When beta-WB (space group Cmcm, orthorhombic) (temperature: 300 K) is calculated with DFT-r2SCAN, the upper cut-off frequency enclosing 50% of the integrated spectral thermal conductivity κ(ω) for 100 nm grains is 121 cm-1 and the upper cut-off frequency enclosing 90% of the integrated spectral thermal conductivity κ(ω) for 100 nm grains is 176 cm-1. When Ba3LaYS6 (space group R-3c) is calculated with r2SCAN and r2SCAN+rVV10, the static ε$_{r}$ is 14.5. We ran HSE06+SOC on electron transport in Cd2 O5 U1 (space group C2/c, monoclinic) (remark: The electrons are so heavy that they may hop rather than move in bands, which the calculation assumes) and found that its S at carrier concentration 1e+18 cm⁻³ and T = 300 K is -792 μV/K, its S at carrier concentration 1e+19 cm⁻³ and T = 300 K is -594 μV/K, its S at carrier concentration 1e+20 cm⁻³ and T = 300 K is -395 μV/K and its S at carrier concentration 1e+21 cm⁻³ and T = 300 K is -191 μV/K. When B2 NiGa (space group Pm$\bar{3}$m, cubic) is calculated with DFT-r2SCAN, the resistivity temperature coefficient α at 300 K is 0.35 % per K, the 77 K resistivity is 1.9 μΩ-cm, the 8 nm wire resistivity at 300 K along the best of three axes is 22 μΩ-cm, the current-weighted MFP at 300 K is 9.5 nm, the Drude scattering time τ at 300 K is 8.8 fs and the electronic heat conductivity λ$_{e}$ at 300 K by the Wiedemann–Franz–Lorenz law is 72 W m⁻¹ K⁻¹. We ran r2SCAN+SOC on electron transport in Ba2 O4 Ti1 (space group I4/mmm, tetragonal) and found that its highest power factor normalised by the relaxation time at 300 K is 8.7 ×10¹⁰ W/(m K² s), its highest power factor normalised by the relaxation time at 600 K is 17 ×10¹⁰ W/(m K² s) and its highest power factor normalised by the relaxation time at 900 K is 24 ×10¹⁰ W/(m K² s). When O2 Se1 (space group P2$_{1}$2$_{1}$2$_{1}$, orthorhombic) is calculated with r2SCAN+rVV10 and r2SCAN, the peak electromechanical coupling k² of the shear thickness mode is 20.9 %, the largest thin-film piezoelectric coefficient e$_{31}$,f is 0.74 C/m2 and the maximum thin-film energy harvesting figure of merit is 5.6 GPa. When Co1 O1 Se1 Sr1 (space group P6$_{3}$mc, hexagonal) (temperature: 600 K) is calculated with DFT-r2SCAN, the third- to second-order force ratio F$_{3}$/F$_{2}$ in percent at classical thermal displacements is 30, the percentage of the inverse lifetime of heat-carrying phonons due to four-phonon collisions is 20 and the tunnelling contribution as a percentage of thermal conductivity is 3. We ran r2SCAN+U on LiInMo3O8 (space group P3m1) (at 300 K) and found that its phonon frequency below which 50% of the heat is carried is 84 cm-1 and its phonon frequency below which 90% of the heat is carried is 164 cm-1. We ran DFT-r2SCAN on Ca3 F8 Sr1 (space group Pm$\bar{3}$m, cubic) (temperature: 600 K) and found that its phonon frequency below which 50% of the heat is carried is 86 cm-1 and its phonon frequency below which 90% of the heat is carried is 252 cm-1. When Co1 Mn1 Si1 (space group P$\bar{6}$2m, hexagonal) is calculated with DFT-PBEsol, the current-weighted MFP at 300 K is 3.5 nm and the conductivity spin polarization (σ$_{maj}$ − σ$_{min}$)/(σ$_{maj}$ + σ$_{min}$) is 51 %. When holes in CaCuScTe3 (space group P21/m) is calculated with r2SCAN+SOC (remark: The undoped crystal's own electrons and holes change the coefficient by 10 μV/K or more up to 10¹⁸ per cm³ at 300 K, up to 10¹⁹ at 600 K and up to 10²⁰ at 900 K, and the second set's often at heavier doping and lower temperature too. Those values, of which some even have their sign reversed, hang on the gap, and on giving electrons and holes the same relaxation time. r2SCAN usually makes a gap too narrow. HSE06 gives these bands a gap of 0.70 eV), the highest power factor normalised by the relaxation time at 300 K is 4.6 ×10¹⁰ W/(m K² s), the highest power factor normalised by the relaxation time at 600 K is 13 ×10¹⁰ W/(m K² s) and the highest power factor normalised by the relaxation time at 900 K is 21 ×10¹⁰ W/(m K² s). When Ir2 Si1 (space group Pnma, orthorhombic) (temperature: 600 K) is calculated with DFT-r2SCAN (remark: metallic, and in good metals electrons carry most of the heat; by r2SCAN, their part is 16 W/(m K) at 300 K; the lattice part leaves out scattering by electrons, so may be too high), the κ$_{L}$ along a is 2.9 W m⁻¹ K⁻¹, the b-direction phonon thermal conductivity k$_{ph}$ is 3.7 W m⁻¹ K⁻¹ and the c-axis phonon thermal conductivity k$_{ph}$ is 2.0 W m⁻¹ K⁻¹.